Calculated properties

1. pristine Cu₂O(111), etch step *Cu + *OH + HCl(g) → *Cu-Cl + H2O(g) (HCl turning OH into H2O; once the site has reacted with 1 HCl), 1.24 nm² cell: r²SCAN+rVV10 (remark: the surface is metastable, as it has a lower form) theoretical electronic band gap of the thin slab prior to the step, with surface states included 0.85 eV
2. adsorbate-free amorphous InGaZnO₄, reaction N2H4 → NHNH2* + H* (dissociative adsorption), 1.16 nm² cell: HSE06-D3(BJ)//r²SCAN+rVV10 (remark: one patch of a glass that a learned potential made) theoretical thin-slab band gap with surface states for the starting surface 2.99 eV, vacuum-referenced highest occupied level of the unreacted slab -8.03 eV, vacuum-aligned lowest empty level of the slab before the surface reaction -5.04 eV, theoretical HOMO–LUMO gap of the thin slab at the TS (including surface states) 3.13 eV, theoretical electronic gap of the thin slab model with its surface states after reaction and before any product desorbs 2.93 eV